Q: What does r2SCAN give for an O atom (bonded to 1 In and 4 Zn; 4.00 Å from the defect) at interstitial H (charge -1; as H on metal; nearest metals In at 1.8 Å, Zn at 1.8 Å, Zn at 2.8 Å, Zn at 2.9 Å and Zn at 3.0 Å) in amorphous InZnO_x (In/Zn = 1/5) (remark: not checked against measurements; a learned potential made the glass; usually not the lowest form at this charge; without the cell's charged background, about 0.2 eV higher per unit of positive charge; with the core hole its sign may differ)?
A: The initial-state O 1s binding-energy shift (relative to its element's mean in the defect-free film) is 0.05 eV and the initial-state O 1s binding-energy shift (relative to the same atom without the defect) is -0.01 eV.

Task: estimate the DD-RSH-CAM result for an interstitial Ru atom (Ru_{i}) in CdI2-type hafnium disulfide (remark: a lower state may be missing; a further charge may be stable; this method missed its lab check).
Answer: highest stable charge 2 e

Q: What does RPBE//rev-vdW-DF2 give for the reaction Ti(CH3)Cl3* → TiCl3* + CH3* on Si-terminated C54-TiSi2(111) precovered with 17.6 H per nm² (1.36 nm² cell) (remark: the layer has a lower arrangement that the search missed; the barrier may be far too high, as the path may not begin at the reactant's lowest pose; the surface itself rearranges; the layer rearranges into a higher form than its reference, and a lower one may exist; the search may have missed a lower arrangement of the layer; may include a further rebuilding of the surface; only an estimate, as no saddle converged)?
A: The energy of the transition state relative to the gas-phase reactant is 1.85 eV and the energy of the transition state less that on the clean surface, both relative to the gas is 1.34 eV.

Q: What does r2SCAN give for an Al–C defect pair (Al_{Si}–C_{Si}) in beta-silicon nitride (total magnetic moment 1 μB for q = 0 and 0 μB for q = -1, metastable configuration at q = 0) (remark: this method missed its lab check)?
A: The transition level above valence band (0/-1) is 0.36 eV and the transition level below conduction band (0/-1) is 4.63 eV.

Task: estimate the HSE06-D3(BJ)//r2SCAN+rVV10 result for the reaction Si3H8(g) → Si3H7* + H* (dissociative adsorption) at the two atoms of one dimer (bare Ge and bare Ge) on clean Ge(001)-2×1 (2.56 nm² cell) (remark: not checked against measurements).
Answer: adsorption energy before reaction (negative if bound) -1.07 eV and reaction energy (from the separated reactants to the product) -2.17 eV

Q: What does PBE0-D3(BJ)//ωB97X-D3(BJ) give for the gas-phase reaction Mo(cyclo[CH2CHCHCHCHCHCH])(CO)2 + B(OH)(OSiH3)2 → MoH(cyclo[CH2CHCHCHCHCHCH])(OB(OSiH3)2)(CO)2 (second reactant: a molecular model of boron's hydroxyl; surface modeled: silica) (remark: not checked against measurements)?
A: The activation enthalpy at 298 K (from separated reactants, singlet path) is -1.7 kJ/mol.

Task: estimate the r2SCAN result for an O atom (bonded to 3 Ga and 1 Zn; 3.63 Å from the defect) at interstitial H (charge +1; as a hydroxyl; nearest metals Zn at 2.3 Å, In at 2.6 Å, Ga at 2.8 Å, Zn at 2.9 Å and Ga at 2.9 Å) in amorphous indium gallium zinc oxide with an atomic ratio of In:Ga:Zn = 1:3:2 (remark: not checked against measurements; a learned potential made the glass; includes a lasting rearrangement of the glass; without the cell's charged background, about 0.2 eV higher per unit of positive charge; with the core hole its sign may differ).
Answer: initial-state O 1s binding-energy shift (relative to its element's mean in the defect-free film) 0.11 eV and initial-state O 1s binding-energy shift (relative to the same atom without the defect) -0.01 eV

Q: What does RPBE + harmonic transition-state theory on rescaled r2SCAN geometries and vibrations give for migration of the I interstitial in trinickel silicide (Pm-3m, no. 221) (I on the Si sublattice in equilibrium, displaced Si ejected, ambient 1 bar of I2, dilute-limit, compound formation neglected) (remark: not checked against measurements; the lowest interstitial has a host atom off its site, which may take a high barrier to reach; the whole cell distorts with the interstitial, so it may depend much on the cell's size; the small cell strains the interstitial, raising its energy; the small cell strains the saddle, raising its energy; one saddle of the network is mostly a move of host atoms, with an assumed prefactor; a lower path may have been missed; reaching this path from the most stable site may cost more)?
A: The log10 of the permeability in atoms/(m s) (100 °C) is -104.4, the log10 of the permeability in atoms/(m s) (400 °C) is -50.2 and the log10 of the permeability in atoms/(m s) (800 °C) is -24.9.

Q: What does transition-state theory on ωB97M-V//r2SCAN+rVV10 with a CCSD(T) cluster correction give for the etch step (*O)2SiF(OH) + HF(g) + NH3(g) → (*O)SiF2(OH) + *OH + NH3(g) (HF breaking the Si-O back bond, with NH3 as the proton's relay) on OH-terminated α-quartz SiO2(0001) (9.7 geminal silanols/nm²) (1.44 nm^2 surface supercell) (remark: r2SCAN+rVV10 missed its lab check on barriers; this method's largest rise lies between other states)?
A: The log10 of the rate constant of crossing the barrier in s⁻¹ (from the adsorbed state, 25 °C) is -6.2, the log10 of the rate constant of crossing the barrier in s⁻¹ (from the adsorbed state, 250 °C) is 1.9 and the log10 of the rate constant of crossing the barrier in s⁻¹ (from the adsorbed state, 600 °C) is 6.2.

Q: What does LAK on r2SCAN geometries give for an O atom (bonded to 4 Zn; 3.22 Å from the defect) at an O vacancy holding one H (charge -1; as H on metal; the missing O was bonded to 2 Ga and 2 Zn; nearest metals Ga at 1.1 Å, Ga at 1.7 Å, Zn at 2.3 Å, Zn at 2.4 Å and Zn at 3.5 Å) in amorphous Ga-Zn oxide (Ga:Zn = 1:1) (remark: such values missed their lab check; a learned potential made the glass; metals trap two of the electrons)?
A: The quadrupole coupling C_Q of ¹⁷O is -1.38 MHz.

Q: What does r2SCAN give for an Ti atom dissolved interstitially in amorphous W64B20N16 (geometry-optimized from the largest cavities, site average) (remark: a learned potential made the glass)?
A: The Bader charge of Ti (at rest) is 1.45 e, the Bader volume of Ti (at rest) is 8.3 Å³, the magnetic moment of Ti (at rest) is 0 μB and the distance from Ti to its nearest atom (at rest) is 2.04 Å.

Q: What does HISS give for a S–vacancy defect pair (S_{N}–V_{Al}) in wurtzite aluminum nitride (total magnetic moment 2 μB for q = 0 and 1 μB for q = -1, metastable configuration at q = -1) (remark: such values missed their lab check)?
A: The relaxation energy (charge 0, from the geometry of charge -1) is 0.87 eV, the Huang Rhys factor (charge 0, from the geometry of charge -1) is 13, the effective phonon energy (charge 0, along the 0/-1 configuration coordinate) is 60 meV, the relaxation energy (charge -1, from the geometry of charge 0) is 0.89 eV, the Huang Rhys factor (charge -1, from the geometry of charge 0) is 13 and the effective phonon energy (charge -1, along the 0/-1 configuration coordinate) is 64 meV.